First-principles data

Crystal  System  Theory  Remark  Density of states at the Fermi level [states/eV per atom]
Ti₂CGe MAX phase  -2.25% axial strain in the [0001] direction  PBE  doubtful  0.393